Relaxed structures from a DFT study of Mn substituting for Ni at the coincidence interface of NiAl(110) with Ta-terminated WC-type TaN(0001)

They can include metastable forms and reference structures, such as a clean host or a free molecule. Learned potentials proposed many of the starting structures, and made any amorphous part.

A periodic cell (Al78MnN60Ni77Ta80, net moment 3 μB), relaxed in r2SCAN with the first 66 atoms held:
296
Lattice="-8.5906 8.0993 0 -5.7271 -12.149 0 -0.0582 0.4346 23.472" pbc="T T T"
Ni -6.718 -8.091 0.208
Ni -8.602 -3.862 0.227
Ni -9.191 -7.837 0.317
Ni -6.102 -4.305 0.259
Ni -3.56 -4.176 0.258
Ni -12.082 -3.805 0.308
Ni -11.728 -0.152 0.332
Ni -0.564 -0.095 0.284
Ni -8.913 0.208 0.302
Ni -9.167 4.173 0.252
Ni -5.968 4.305 0.345
Al -4.942 -9.923 0.364
Al -4.818 -6.424 0.356
Al -10.448 -5.653 0.384
Al -2.179 -2.166 0.442
Al -10.343 -2.115 0.378
Al -7.555 -1.764 0.414
Al -1.997 1.885 0.4
Al -10.459 2.085 0.374
Al -7.443 2.376 0.408
Al -7.668 6.096 0.378
Al -4.993 -2.033 0.492
Ni -3.462 -0.178 0.512
Ni -6.156 0.343 0.475
Al -4.598 2.141 0.517
Al -7.687 -6.005 0.758
N -4.347 -6.405 20.047
N -5.057 -9.253 20.054
N -7.192 -7.238 20.104
N -9.377 -5.212 20.108
N -6.496 -4.389 20.088
N -3.619 -3.574 20.053
N -11.529 -3.186 20.069
N -8.662 -2.391 20.101
N -5.774 -1.571 20.094
N -2.891 -0.736 20.09
N -10.801 -0.348 20.075
N -7.946 0.446 20.101
N -5.075 1.257 20.11
N -2.199 2.089 20.079
N -10.095 2.502 20.054
N -7.24 3.281 20.074
N -4.354 4.089 20.077
N -9.35 5.323 20.077
N -6.504 6.116 20.08
N -8.64 8.171 20.066
Ta -6.258 -10.439 21.516
Ta -8.389 -8.433 21.543
Ta -5.473 -7.631 21.539
Ta -10.57 -6.49 21.504
Ta -4.807 -4.744 21.475
Ta -12.706 -4.4 21.525
Ta -6.971 -2.798 21.55
Ta -4.045 -1.955 21.532
Ta -12.017 -1.556 21.528
Ta -1.183 -1.141 21.531
Ta -9.159 -0.771 21.541
Ta -11.3 1.288 21.519
Ta -8.502 2.066 21.524
Ta -5.632 2.887 21.543
Ta -10.563 4.123 21.522
Ta -7.689 4.861 21.549
Ta -7.681 -5.612 21.599
Ta -9.924 -3.611 21.555
Ta -6.274 0.002 21.598
Ta -3.388 0.92 21.597
Ni -3.384 -6.1 2.348
Ni -11.929 -1.969 2.338
Ni -6.305 -10.109 2.404
Al -4.821 -8.114 2.393
Ni -11.887 -5.937 2.377
Al -13.41 -3.988 2.356
Al -4.816 -4.049 2.412
Al -1.974 -4.037 2.372
Al -10.448 -3.921 2.402
Ni -8.968 -1.923 2.428
Al -1.961 -0.009 2.427
Al -10.438 0.057 2.373
Al -7.61 0.136 2.45
Ni -9.024 2.127 2.373
Al -7.61 4.183 2.375
Ni -9.128 6.117 2.381
Al -7.704 -8.068 2.471
Ni -6.171 -6.07 2.54
Al -7.592 -3.964 2.471
Ni -3.467 -2.007 2.51
Ni -6.231 -1.927 2.542
Al -4.812 0.072 2.516
Ni -6.157 2.147 2.488
Ni -3.342 2.054 2.522
Al -4.759 4.155 2.452
Ni -9.136 -5.988 2.581
Ni -11.942 -3.95 4.378
Ni -3.376 -3.963 4.42
Al -13.377 -1.957 4.385
Al -10.489 -1.954 4.412
Al -1.932 -1.967 4.446
Ni -11.914 0.052 4.383
Ni -0.499 0.05 4.412
Al -10.505 2.097 4.395
Ni -9.079 4.133 4.369
Ni -6.205 4.113 4.442
Al -7.638 6.15 4.401
Al -7.653 -10.062 4.476
Ni -9.107 -8.02 4.516
Ni -6.228 -8.03 4.456
Al -10.545 -5.99 4.52
Al -7.657 -6.011 4.525
Al -4.756 -6.024 4.467
Ni -9.067 -3.989 4.482
Ni -6.221 -4.015 4.492
Al -7.649 -1.958 4.524
Al -4.823 -1.955 4.54
Ni -9.06 0.078 4.457
Ni -6.237 0.089 4.537
Ni -3.375 0.051 4.507
Al -7.652 2.115 4.464
Al -4.79 2.097 4.521
Ni -6.2 -10.019 6.419
Al -4.757 -8.012 6.427
Ni -3.341 -5.962 6.44
Al -13.382 -3.968 6.397
Ni -11.938 -1.956 6.411
Al -10.515 0.075 6.436
Al -10.503 4.135 6.42
Al -7.634 4.114 6.429
Ni -9.055 6.148 6.441
Al -7.652 -8.004 6.509
Ni -11.978 -5.985 6.512
Ni -6.207 -6.005 6.523
Al -10.528 -3.989 6.474
Al -7.661 -3.976 6.546
Al -4.815 -3.954 6.471
Ni -9.105 -1.967 6.506
Ni -3.343 -1.935 6.509
Al -7.678 0.066 6.542
Al -1.919 0.086 6.452
Ni -9.097 2.104 6.468
Ni -6.236 2.071 6.534
Ni -3.354 2.118 6.497
Al -4.81 4.125 6.543
Ni -9.1 -6.009 6.579
Ni -6.25 -1.934 6.581
Al -4.79 0.076 6.555
Ni -12.044 -4.002 8.433
Ni -3.397 -3.922 8.389
Al -13.382 -1.928 8.426
Ni -11.926 0.049 8.434
Ni -0.486 0.109 8.395
Ni -9.03 4.099 8.383
Al -7.592 -9.983 8.465
Ni -6.148 -7.949 8.473
Al -4.749 -5.947 8.501
Al -10.548 -2.014 8.501
Al -1.859 -1.912 8.481
Ni -9.181 0.033 8.529
Ni -3.258 0.132 8.542
Al -7.712 2.031 8.548
Al -10.559 2.082 8.473
Al -4.771 2.094 8.531
Al -7.681 6.11 8.527
Ni -9.055 -8 8.598
Al -10.583 -6.043 8.563
Al -7.631 -5.934 8.58
Ni -9.146 -3.999 8.565
Ni -6.18 -3.91 8.582
Al -7.705 -1.957 8.593
Al -4.747 -1.877 8.562
Ni -6.245 0.068 8.615
Ni -6.291 4.052 8.561
Al -10.519 4.138 10.192
Al -13.578 -3.995 10.44
Ni -12.029 -2.166 10.43
Ni -6.165 -9.772 10.457
Al -4.603 -7.953 10.462
Al -10.78 -4.174 10.502
Al -10.599 -0.114 10.549
Al -1.827 0.217 10.546
Al -7.446 -7.711 10.574
Ni -5.978 -5.804 10.602
Ni -3.466 -5.77 10.621
Al -7.688 -4.013 10.578
Al -4.734 -3.614 10.572
Al -4.644 -0.086 10.593
Al -7.83 0.213 10.586
Ni -6.033 1.907 10.595
Al -7.715 3.745 10.583
Al -4.849 4.195 10.571
Ni -9.193 -5.933 10.698
Ni -9.179 -2.103 10.665
Ni -2.918 -1.862 10.705
Ni -6.382 -1.764 10.651
Ni -9.594 2.042 10.748
Mn -3.24 2.27 10.685
Ni -8.994 5.898 10.689
Ni -6.474 6.009 10.692
Ta -6.288 -10.523 12.827
Ta -11.985 -1.508 12.824
Ta -10.545 4.102 12.826
Ta -8.481 -8.454 12.917
Ta -5.626 -7.637 12.896
Ta -10.557 -6.392 12.906
Ta -7.679 -5.66 12.888
Ta -4.839 -4.871 12.925
Ta -12.634 -4.387 12.887
Ta -9.769 -3.565 12.896
Ta -6.973 -2.778 12.906
Ta -4.185 -2.002 12.877
Ta -1.24 -1.194 12.894
Ta -9.113 -0.719 12.907
Ta -6.275 0.065 12.898
Ta -3.399 0.828 12.904
Ta -11.248 1.283 12.878
Ta -8.321 2.091 12.881
Ta -5.554 2.907 12.904
Ta -7.662 4.973 12.945
N -5.074 -9.271 14.321
N -3.645 -3.597 14.324
N -11.479 -3.164 14.333
N -2.923 -0.783 14.343
N -10.785 -0.341 14.341
N -2.214 2.066 14.34
N -10.05 2.48 14.319
N -9.352 5.324 14.343
N -8.637 8.147 14.332
N -7.229 -7.242 14.37
N -4.35 -6.44 14.354
N -9.342 -5.204 14.353
N -6.5 -4.411 14.357
N -8.635 -2.359 14.361
N -5.795 -1.568 14.36
N -7.91 0.465 14.368
N -5.062 1.273 14.355
N -7.199 3.313 14.376
N -4.362 4.12 14.375
N -6.477 6.146 14.369
Ta -11.984 -1.561 15.748
Ta -10.551 4.104 15.743
Ta -6.257 -10.478 15.751
Ta -8.409 -8.453 15.783
Ta -5.544 -7.647 15.765
Ta -10.55 -6.416 15.786
Ta -7.691 -5.614 15.783
Ta -4.826 -4.808 15.771
Ta -12.697 -4.387 15.764
Ta -9.833 -3.58 15.774
Ta -6.974 -2.78 15.784
Ta -4.111 -1.974 15.767
Ta -1.248 -1.159 15.765
Ta -9.119 -0.748 15.779
Ta -6.255 0.057 15.784
Ta -3.395 0.859 15.779
Ta -11.266 1.272 15.759
Ta -8.402 2.087 15.773
Ta -5.541 2.893 15.786
Ta -7.688 4.921 15.786
N -5.064 -9.26 17.199
N -7.214 -7.233 17.223
N -4.349 -6.427 17.202
N -9.356 -5.207 17.226
N -6.503 -4.402 17.222
N -3.628 -3.586 17.201
N -11.506 -3.18 17.208
N -8.644 -2.373 17.224
N -5.78 -1.564 17.224
N -2.916 -0.753 17.216
N -10.792 -0.349 17.206
N -7.926 0.459 17.224
N -5.063 1.266 17.23
N -2.201 2.077 17.215
N -10.076 2.489 17.2
N -7.212 3.292 17.224
N -4.35 4.1 17.226
N -9.362 5.321 17.208
N -6.496 6.135 17.218
N -8.642 8.158 17.203
Ta -6.258 -10.467 18.643
Ta -5.543 -7.631 18.648
Ta -4.828 -4.797 18.638
Ta -12.703 -4.398 18.648
Ta -11.987 -1.561 18.644
Ta -11.272 1.276 18.641
Ta -10.553 4.114 18.638
Ta -8.406 -8.448 18.664
Ta -10.555 -6.428 18.66
Ta -7.692 -5.614 18.683
Ta -9.841 -3.591 18.666
Ta -6.979 -2.778 18.67
Ta -4.108 -1.959 18.657
Ta -1.244 -1.151 18.654
Ta -9.126 -0.758 18.664
Ta -6.259 0.051 18.68
Ta -3.395 0.868 18.674
Ta -8.412 2.076 18.656
Ta -5.546 2.88 18.67
Ta -7.693 4.915 18.659

A periodic cell (Al78MnN60Ni77Ta80, net moment 2.9 μB), relaxed in r2SCAN with the first 66 atoms held:
296
Lattice="-8.5906 8.0993 0 -5.7271 -12.149 0 -0.0582 0.4346 23.472" pbc="T T T"
Ni -6.718 -8.091 0.208
Ni -8.602 -3.862 0.227
Ni -9.191 -7.837 0.317
Ni -6.102 -4.305 0.259
Ni -3.56 -4.176 0.258
Ni -12.082 -3.805 0.308
Ni -11.728 -0.152 0.332
Ni -0.564 -0.095 0.284
Ni -8.913 0.208 0.302
Ni -9.167 4.173 0.252
Ni -5.968 4.305 0.345
Al -4.942 -9.923 0.364
Al -4.818 -6.424 0.356
Al -10.448 -5.653 0.384
Al -2.179 -2.166 0.442
Al -10.343 -2.115 0.378
Al -7.555 -1.764 0.414
Al -1.997 1.885 0.4
Al -10.459 2.085 0.374
Al -7.443 2.376 0.408
Al -7.668 6.096 0.378
Al -4.993 -2.033 0.492
Ni -3.462 -0.178 0.512
Ni -6.156 0.343 0.475
Al -4.598 2.141 0.517
Al -7.687 -6.005 0.758
N -4.347 -6.405 20.047
N -5.057 -9.253 20.054
N -7.192 -7.238 20.104
N -9.377 -5.212 20.108
N -6.496 -4.389 20.088
N -3.619 -3.574 20.053
N -11.529 -3.186 20.069
N -8.662 -2.391 20.101
N -5.774 -1.571 20.094
N -2.891 -0.736 20.09
N -10.801 -0.348 20.075
N -7.946 0.446 20.101
N -5.075 1.257 20.11
N -2.199 2.089 20.079
N -10.095 2.502 20.054
N -7.24 3.281 20.074
N -4.354 4.089 20.077
N -9.35 5.323 20.077
N -6.504 6.116 20.08
N -8.64 8.171 20.066
Ta -6.258 -10.439 21.516
Ta -8.389 -8.433 21.543
Ta -5.473 -7.631 21.539
Ta -10.57 -6.49 21.504
Ta -4.807 -4.744 21.475
Ta -12.706 -4.4 21.525
Ta -6.971 -2.798 21.55
Ta -4.045 -1.955 21.532
Ta -12.017 -1.556 21.528
Ta -1.183 -1.141 21.531
Ta -9.159 -0.771 21.541
Ta -11.3 1.288 21.519
Ta -8.502 2.066 21.524
Ta -5.632 2.887 21.543
Ta -10.563 4.123 21.522
Ta -7.689 4.861 21.549
Ta -7.681 -5.612 21.599
Ta -9.924 -3.611 21.555
Ta -6.274 0.002 21.598
Ta -3.388 0.92 21.597
Ni -3.377 -6.101 2.348
Ni -11.928 -1.97 2.338
Ni -6.303 -10.109 2.405
Al -4.816 -8.114 2.394
Ni -11.882 -5.937 2.378
Al -13.406 -3.988 2.356
Al -4.806 -4.05 2.411
Al -1.963 -4.039 2.372
Al -10.443 -3.921 2.401
Ni -8.962 -1.924 2.427
Al -1.954 -0.009 2.426
Al -10.433 0.057 2.372
Al -7.602 0.134 2.449
Ni -9.013 2.126 2.375
Al -7.6 4.182 2.376
Ni -9.12 6.117 2.379
Al -7.699 -8.067 2.473
Ni -6.166 -6.068 2.539
Al -7.584 -3.965 2.468
Ni -3.455 -2.007 2.508
Ni -6.222 -1.929 2.538
Al -4.803 0.072 2.516
Ni -6.148 2.144 2.494
Ni -3.336 2.053 2.522
Al -4.754 4.155 2.455
Ni -9.131 -5.986 2.582
Ni -11.937 -3.95 4.379
Ni -3.355 -3.965 4.419
Al -13.376 -1.957 4.386
Al -10.482 -1.954 4.403
Al -1.914 -1.97 4.446
Ni -0.491 0.049 4.411
Ni -11.906 0.051 4.385
Al -10.488 2.094 4.394
Ni -9.058 4.13 4.37
Ni -6.193 4.112 4.449
Al -7.627 6.149 4.404
Al -7.647 -10.061 4.483
Ni -9.098 -8.016 4.521
Ni -6.224 -8.028 4.457
Al -10.536 -5.989 4.522
Al -7.648 -6.01 4.525
Al -4.744 -6.024 4.463
Ni -9.059 -3.985 4.479
Ni -6.21 -4.015 4.488
Al -7.634 -1.959 4.513
Al -4.805 -1.958 4.53
Ni -3.359 0.049 4.507
Ni -9.045 0.077 4.452
Ni -6.217 0.087 4.536
Al -7.634 2.112 4.473
Al -4.774 2.097 4.531
Ni -6.197 -10.019 6.432
Al -4.746 -8.014 6.423
Ni -3.32 -5.967 6.434
Al -13.373 -3.968 6.401
Ni -11.93 -1.958 6.399
Al -10.498 0.072 6.43
Al -10.473 4.129 6.418
Al -7.609 4.108 6.445
Ni -9.035 6.144 6.446
Al -7.638 -8.007 6.514
Ni -11.962 -5.982 6.514
Ni -6.191 -6.004 6.521
Al -10.513 -3.991 6.473
Al -7.648 -3.981 6.541
Al -4.791 -3.961 6.457
Ni -9.087 -1.969 6.48
Ni -3.323 -1.95 6.497
Al -7.654 0.065 6.536
Al -1.902 0.084 6.457
Ni -9.076 2.09 6.478
Ni -3.334 2.114 6.521
Ni -9.091 -6.001 6.583
Ni -6.222 -1.939 6.556
Al -4.766 0.075 6.558
Ni -6.206 2.067 6.556
Al -4.795 4.119 6.553
Ni -12.022 -4.004 8.429
Ni -3.369 -3.932 8.374
Al -13.364 -1.926 8.423
Ni -11.908 0.06 8.424
Ni -0.471 0.121 8.406
Ni -9.005 4.092 8.396
Al -7.59 -9.972 8.519
Ni -6.123 -7.954 8.474
Al -4.723 -5.955 8.488
Al -10.547 -2.007 8.454
Al -7.658 -1.967 8.538
Al -1.837 -1.908 8.483
Ni -9.156 0.014 8.532
Ni -3.235 0.113 8.533
Al -10.533 2.084 8.471
Al -7.657 6.103 8.537
Ni -9.036 -7.993 8.582
Al -10.569 -6.057 8.573
Al -7.611 -5.95 8.573
Ni -9.131 -4.002 8.595
Ni -6.142 -3.934 8.553
Al -4.724 -1.884 8.552
Ni -6.223 0.071 8.612
Al -7.687 2.028 8.552
Al -4.716 2.085 8.586
Ni -6.248 4.029 8.599
Al -10.508 4.165 10.191
Al -13.569 -4.001 10.443
Ni -11.985 -2.171 10.412
Ni -6.101 -9.775 10.479
Al -4.577 -7.955 10.466
Al -10.805 -4.229 10.539
Al -1.831 0.273 10.541
Al -7.447 -7.759 10.552
Ni -5.934 -5.86 10.59
Ni -3.427 -5.774 10.593
Al -7.568 -4.086 10.573
Al -4.692 -3.628 10.556
Ni -6.38 -1.788 10.624
Al -10.592 -0.064 10.551
Al -4.646 -0.082 10.575
Al -7.822 0.235 10.597
Ni -6.013 1.891 10.623
Al -7.678 3.728 10.596
Al -4.738 4.121 10.585
Ni -9.168 -5.95 10.694
Mn -9.15 -2.149 10.693
Ni -2.903 -1.821 10.711
Ni -9.574 2.083 10.746
Ni -3.178 2.253 10.66
Ni -8.966 5.892 10.701
Ni -6.443 5.947 10.708
Ta -6.292 -10.525 12.83
Ta -11.984 -1.506 12.817
Ta -10.561 4.109 12.825
Ta -8.501 -8.463 12.912
Ta -5.642 -7.649 12.891
Ta -10.558 -6.408 12.905
Ta -7.685 -5.674 12.892
Ta -4.862 -4.869 12.914
Ta -12.645 -4.396 12.892
Ta -9.77 -3.572 12.903
Ta -6.992 -2.777 12.905
Ta -4.198 -1.997 12.869
Ta -1.252 -1.184 12.883
Ta -9.123 -0.7 12.92
Ta -6.283 0.061 12.898
Ta -3.432 0.85 12.89
Ta -11.268 1.297 12.879
Ta -8.334 2.098 12.891
Ta -5.569 2.91 12.912
Ta -7.673 4.971 12.955
N -5.08 -9.273 14.317
N -4.361 -6.44 14.349
N -3.656 -3.593 14.318
N -11.488 -3.163 14.332
N -2.938 -0.77 14.33
N -10.801 -0.339 14.342
N -2.226 2.066 14.336
N -10.06 2.484 14.321
N -9.364 5.329 14.342
N -8.645 8.148 14.33
N -7.241 -7.251 14.367
N -9.347 -5.215 14.36
N -6.511 -4.413 14.356
N -8.645 -2.357 14.365
N -5.804 -1.569 14.36
N -7.915 0.47 14.379
N -5.073 1.271 14.356
N -7.209 3.316 14.385
N -4.367 4.118 14.379
N -6.483 6.143 14.372
Ta -6.264 -10.478 15.749
Ta -11.991 -1.561 15.746
Ta -10.56 4.107 15.742
Ta -8.415 -8.456 15.782
Ta -5.551 -7.648 15.763
Ta -10.555 -6.417 15.788
Ta -7.697 -5.616 15.784
Ta -4.834 -4.807 15.766
Ta -12.702 -4.387 15.764
Ta -9.839 -3.582 15.778
Ta -6.981 -2.78 15.785
Ta -4.119 -1.972 15.763
Ta -1.257 -1.157 15.762
Ta -9.125 -0.747 15.784
Ta -6.263 0.057 15.785
Ta -3.403 0.86 15.774
Ta -11.275 1.274 15.758
Ta -8.409 2.089 15.777
Ta -5.548 2.893 15.79
Ta -7.695 4.923 15.789
N -5.069 -9.26 17.197
N -7.219 -7.234 17.223
N -4.355 -6.427 17.201
N -9.36 -5.208 17.228
N -6.507 -4.402 17.222
N -3.634 -3.584 17.199
N -11.511 -3.18 17.208
N -8.649 -2.374 17.226
N -5.785 -1.564 17.224
N -2.922 -0.752 17.213
N -10.798 -0.348 17.207
N -7.93 0.46 17.227
N -5.067 1.266 17.23
N -2.206 2.076 17.213
N -10.082 2.491 17.2
N -7.217 3.293 17.227
N -4.354 4.099 17.227
N -9.369 5.323 17.207
N -6.5 6.135 17.22
N -8.647 8.159 17.201
Ta -6.26 -10.467 18.642
Ta -5.545 -7.631 18.648
Ta -4.831 -4.797 18.637
Ta -12.705 -4.398 18.649
Ta -11.99 -1.56 18.644
Ta -11.275 1.276 18.641
Ta -10.556 4.115 18.637
Ta -8.408 -8.449 18.664
Ta -10.558 -6.428 18.661
Ta -7.694 -5.614 18.683
Ta -9.844 -3.591 18.666
Ta -6.982 -2.778 18.67
Ta -4.11 -1.959 18.656
Ta -1.247 -1.15 18.652
Ta -9.128 -0.758 18.665
Ta -6.261 0.051 18.68
Ta -3.397 0.867 18.673
Ta -8.414 2.076 18.657
Ta -5.548 2.88 18.671
Ta -7.696 4.916 18.66

A periodic cell (Al78MnN60Ni77Ta80, net moment 3.3 μB), relaxed in r2SCAN with the first 66 atoms held:
296
Lattice="-8.5906 8.0993 0 -5.7271 -12.149 0 -0.0582 0.4346 23.472" pbc="T T T"
Ni -6.718 -8.091 0.208
Ni -8.602 -3.862 0.227
Ni -9.191 -7.837 0.317
Ni -6.102 -4.305 0.259
Ni -3.56 -4.176 0.258
Ni -12.082 -3.805 0.308
Ni -11.728 -0.152 0.332
Ni -0.564 -0.095 0.284
Ni -8.913 0.208 0.302
Ni -9.167 4.173 0.252
Ni -5.968 4.305 0.345
Al -4.942 -9.923 0.364
Al -4.818 -6.424 0.356
Al -10.448 -5.653 0.384
Al -2.179 -2.166 0.442
Al -10.343 -2.115 0.378
Al -7.555 -1.764 0.414
Al -1.997 1.885 0.4
Al -10.459 2.085 0.374
Al -7.443 2.376 0.408
Al -7.668 6.096 0.378
Al -4.993 -2.033 0.492
Ni -3.462 -0.178 0.512
Ni -6.156 0.343 0.475
Al -4.598 2.141 0.517
Al -7.687 -6.005 0.758
N -4.347 -6.405 20.047
N -5.057 -9.253 20.054
N -7.192 -7.238 20.104
N -9.377 -5.212 20.108
N -6.496 -4.389 20.088
N -3.619 -3.574 20.053
N -11.529 -3.186 20.069
N -8.662 -2.391 20.101
N -5.774 -1.571 20.094
N -2.891 -0.736 20.09
N -10.801 -0.348 20.075
N -7.946 0.446 20.101
N -5.075 1.257 20.11
N -2.199 2.089 20.079
N -10.095 2.502 20.054
N -7.24 3.281 20.074
N -4.354 4.089 20.077
N -9.35 5.323 20.077
N -6.504 6.116 20.08
N -8.64 8.171 20.066
Ta -6.258 -10.439 21.516
Ta -8.389 -8.433 21.543
Ta -5.473 -7.631 21.539
Ta -10.57 -6.49 21.504
Ta -4.807 -4.744 21.475
Ta -12.706 -4.4 21.525
Ta -6.971 -2.798 21.55
Ta -4.045 -1.955 21.532
Ta -12.017 -1.556 21.528
Ta -1.183 -1.141 21.531
Ta -9.159 -0.771 21.541
Ta -11.3 1.288 21.519
Ta -8.502 2.066 21.524
Ta -5.632 2.887 21.543
Ta -10.563 4.123 21.522
Ta -7.689 4.861 21.549
Ta -7.681 -5.612 21.599
Ta -9.924 -3.611 21.555
Ta -6.274 0.002 21.598
Ta -3.388 0.92 21.597
Ni -3.376 -6.111 2.344
Ni -11.927 -1.977 2.339
Ni -6.303 -10.12 2.409
Al -4.816 -8.124 2.392
Ni -11.885 -5.947 2.376
Al -4.81 -4.061 2.414
Al -13.408 -3.998 2.357
Al -1.968 -4.047 2.373
Al -10.445 -3.93 2.399
Ni -8.961 -1.938 2.429
Al -10.43 0.046 2.369
Al -1.957 -0.019 2.431
Al -7.603 0.122 2.45
Ni -9.015 2.116 2.374
Al -7.606 4.174 2.375
Ni -9.124 6.106 2.381
Al -7.704 -8.082 2.468
Ni -6.167 -6.082 2.535
Al -7.589 -3.979 2.472
Ni -3.462 -2.019 2.512
Ni -6.228 -1.946 2.544
Al -4.811 0.058 2.519
Ni -3.342 2.039 2.527
Ni -6.155 2.137 2.491
Al -4.759 4.141 2.454
Ni -9.138 -6.001 2.576
Ni -6.223 -8.058 4.448
Ni -11.938 -3.972 4.378
Ni -3.365 -3.986 4.426
Al -13.371 -1.981 4.388
Al -10.48 -1.978 4.407
Al -1.922 -1.99 4.449
Ni -11.901 0.029 4.378
Ni -0.49 0.027 4.42
Al -10.493 2.075 4.389
Ni -9.065 4.108 4.372
Ni -6.204 4.088 4.448
Al -7.632 6.128 4.404
Al -7.649 -10.089 4.486
Ni -9.104 -8.047 4.513
Al -10.544 -6.017 4.515
Al -7.654 -6.039 4.515
Al -4.748 -6.049 4.457
Ni -9.064 -4.014 4.479
Ni -6.219 -4.042 4.496
Al -7.645 -1.985 4.525
Al -4.819 -1.983 4.54
Ni -3.371 0.027 4.513
Ni -9.049 0.054 4.454
Ni -6.231 0.058 4.542
Al -7.641 2.088 4.47
Al -4.787 2.069 4.53
Ni -6.182 -10.055 6.435
Al -4.737 -8.053 6.41
Ni -3.324 -5.994 6.423
Al -13.366 -4.006 6.411
Ni -11.916 -1.996 6.409
Al -10.501 0.041 6.432
Al -10.489 4.103 6.425
Al -7.623 4.076 6.446
Ni -9.044 6.114 6.447
Al -7.64 -8.053 6.501
Ni -11.966 -6.029 6.509
Ni -6.203 -6.049 6.501
Al -10.522 -4.032 6.469
Al -7.657 -4.018 6.548
Al -4.814 -3.992 6.473
Ni -9.104 -2.006 6.504
Ni -3.336 -1.984 6.503
Al -7.672 0.029 6.545
Al -1.908 0.051 6.458
Ni -9.086 2.07 6.466
Ni -3.35 2.078 6.516
Al -4.81 4.076 6.542
Ni -9.099 -6.055 6.554
Ni -6.248 -1.981 6.583
Al -4.784 0.038 6.56
Ni -6.226 2.029 6.556
Al -4.725 -6.007 8.449
Ni -3.4 -3.967 8.39
Al -13.32 -1.996 8.427
Ni -11.905 0.012 8.421
Ni -0.476 0.084 8.407
Ni -9.025 4.05 8.397
Al -7.601 -10.03 8.493
Ni -6.101 -8.02 8.453
Al -7.632 -6.011 8.542
Ni -12.003 -4.079 8.453
Ni -9.16 -4.058 8.55
Al -10.541 -2.063 8.514
Al -1.847 -1.952 8.485
Ni -9.178 -0.012 8.533
Ni -3.249 0.066 8.532
Al -10.549 2.044 8.47
Al -7.668 6.051 8.531
Ni -9.062 -8.065 8.55
Al -10.566 -6.121 8.566
Ni -6.18 -3.963 8.621
Al -7.708 -1.997 8.585
Al -4.746 -1.915 8.554
Ni -6.243 0.033 8.616
Al -7.705 1.989 8.553
Al -4.735 2.037 8.58
Ni -6.263 3.984 8.599
Al -10.528 4.096 10.195
Ni -6.088 -9.913 10.406
Al -13.572 -4.093 10.434
Al -4.585 -8.07 10.464
Al -7.44 -7.945 10.491
Al -10.724 -4.337 10.534
Ni -11.961 -2.308 10.506
Al -1.842 0.229 10.539
Ni -3.492 -5.821 10.605
Al -7.776 -3.991 10.569
Al -4.691 -3.594 10.597
Ni -6.387 -1.789 10.64
Al -10.601 -0.145 10.552
Al -4.643 -0.109 10.581
Al -7.83 0.191 10.59
Ni -6.021 1.868 10.627
Ni -3.211 2.202 10.645
Al -7.7 3.694 10.597
Al -4.746 4.107 10.577
Ni -8.996 -6.078 10.656
Mn -6.017 -5.835 10.682
Ni -9.191 -2.107 10.671
Ni -2.903 -1.867 10.708
Ni -9.004 5.837 10.699
Ni -6.49 5.913 10.704
Ni -9.596 2.011 10.752
Ta -6.286 -10.516 12.817
Ta -11.995 -1.497 12.841
Ta -10.553 4.116 12.828
Ta -8.509 -8.443 12.899
Ta -5.616 -7.643 12.888
Ta -10.557 -6.4 12.889
Ta -7.701 -5.642 12.9
Ta -4.826 -4.839 12.948
Ta -12.637 -4.385 12.887
Ta -9.791 -3.544 12.9
Ta -6.977 -2.782 12.897
Ta -4.177 -1.981 12.883
Ta -1.239 -1.179 12.883
Ta -9.118 -0.713 12.911
Ta -6.279 0.062 12.9
Ta -3.427 0.862 12.889
Ta -11.253 1.288 12.875
Ta -8.332 2.087 12.889
Ta -5.573 2.913 12.909
Ta -7.669 4.971 12.947
N -5.078 -9.268 14.325
N -3.641 -3.579 14.336
N -11.486 -3.156 14.334
N -2.932 -0.762 14.332
N -10.789 -0.335 14.345
N -2.225 2.075 14.329
N -10.056 2.484 14.321
N -9.357 5.332 14.341
N -8.641 8.156 14.326
N -7.239 -7.239 14.358
N -4.356 -6.437 14.354
N -9.353 -5.195 14.354
N -6.502 -4.406 14.358
N -8.638 -2.354 14.361
N -5.799 -1.564 14.359
N -7.915 0.467 14.373
N -5.071 1.277 14.355
N -7.208 3.317 14.381
N -4.367 4.127 14.369
N -6.48 6.147 14.363
Ta -6.263 -10.472 15.746
Ta -10.554 4.111 15.745
Ta -8.413 -8.448 15.775
Ta -5.55 -7.644 15.764
Ta -10.554 -6.41 15.782
Ta -7.696 -5.61 15.784
Ta -4.829 -4.803 15.777
Ta -12.701 -4.384 15.762
Ta -9.837 -3.576 15.776
Ta -6.976 -2.776 15.784
Ta -4.114 -1.965 15.769
Ta -11.988 -1.556 15.753
Ta -1.252 -1.152 15.761
Ta -9.121 -0.744 15.781
Ta -6.26 0.061 15.785
Ta -3.399 0.867 15.773
Ta -11.27 1.276 15.76
Ta -8.406 2.09 15.776
Ta -5.546 2.897 15.786
Ta -7.692 4.926 15.786
N -5.068 -9.257 17.198
N -7.218 -7.231 17.221
N -4.352 -6.425 17.203
N -9.36 -5.205 17.225
N -6.506 -4.399 17.223
N -3.63 -3.581 17.203
N -11.509 -3.178 17.208
N -8.646 -2.371 17.225
N -5.782 -1.561 17.224
N -2.918 -0.747 17.214
N -10.795 -0.346 17.208
N -7.928 0.461 17.226
N -5.065 1.269 17.229
N -2.204 2.081 17.21
N -10.079 2.493 17.201
N -7.215 3.296 17.225
N -4.353 4.104 17.223
N -9.365 5.326 17.207
N -6.498 6.138 17.216
N -8.645 8.162 17.199
Ta -6.26 -10.465 18.642
Ta -5.545 -7.63 18.648
Ta -4.829 -4.795 18.64
Ta -12.704 -4.397 18.648
Ta -11.989 -1.559 18.645
Ta -11.273 1.278 18.642
Ta -10.554 4.117 18.638
Ta -8.408 -8.447 18.662
Ta -10.557 -6.426 18.659
Ta -7.693 -5.613 18.683
Ta -9.843 -3.59 18.666
Ta -6.981 -2.777 18.67
Ta -4.109 -1.956 18.658
Ta -1.246 -1.148 18.652
Ta -9.127 -0.757 18.665
Ta -6.26 0.053 18.68
Ta -3.396 0.87 18.673
Ta -8.413 2.077 18.657
Ta -5.547 2.882 18.67
Ta -7.695 4.917 18.659
